Calculated properties

formula	symmetry	case	theory	remark	result
Ga4Ni3RhY2	C222	Hg on the Ga site (site 1 of 3), 1/12 substitution	HSE	-	D(E) averaged from about 0.4 eV below to about 0.4 eV above E_F 0.465 states/eV per atom
AlTi4C3	P6_3/mmc	B on the C site (site 1 of 2), 5.56% B-doped	GGA-PBEsol	-	D(E) averaged from about 0.4 eV below to about 0.4 eV above E_F 0.306 states/eV per atom
ordered TiCl1.5I1.5	Amm2	-	LDA	-	D(E) averaged from about 0.4 eV below to about 0.4 eV above E_F 0.967 states/eV per atom; maximum site-projected spin moment 0.000 μ_B
SnAg2Au	I-4m2	In on the Ag site (site 1 of 2), 1/16 substitution	SG4	-	D(E) averaged from about 0.4 eV below to about 0.4 eV above E_F 0.345 states/eV per atom
Pt (platinum)	-	substitutional Sn impurity, 1/27 substitution	HSE	-	D(E) averaged from about 0.4 eV below to about 0.4 eV above E_F 1.076 states/eV per atom
Sn4AsSeS2	P2/m	neutral S vacancy (site 1 of 2), 32-atom cell	HSE	-	D(E) averaged from about 0.4 eV below to about 0.4 eV above E_F 0.247 states/eV per atom
Cs4TlBi3	Pmm2	neutral Tl vacancy, 32-atom cell	GGA-PBEsol	-	D(E) averaged from about 0.4 eV below to about 0.4 eV above E_F 0.501 states/eV per atom
Ni2Mg	Fd-3m	Mn on the Ni site, 1/16 substitution	HSEsol	-	D(E) averaged from about 0.4 eV below to about 0.4 eV above E_F 0.287 states/eV per atom; spin polarization P close to the Fermi level -2.52 %; maximum site-projected spin moment 3.868 μ_B
Nb2CN	P3m1	-	GGA-PBEsol	-	D(E) averaged from about 0.4 eV below to about 0.4 eV above E_F 0.387 states/eV per atom
BiY2O2	I4/mmm	Al on the Bi site, 1/5 substitution	MS-B86bl	-	D(E) averaged from about 0.4 eV below to about 0.4 eV above E_F 0.225 states/eV per atom
Y3CTe	Cmcm	Gd on the Y site (14-fold site), 1/18 substitution	PBEsol+SOC	doubtful: the cells may be in different spin or electronic states, so their differences needn't come from the stated change	D(E) averaged from about 0.4 eV below to about 0.4 eV above E_F 0.760 states/eV per atom
HfSe3 (hafnium triselenide)	P2_1/m	Mg on the Hf site, 1/8 substitution	MS0	-	D(E) averaged from about 0.4 eV below to about 0.4 eV above E_F 0.293 states/eV per atom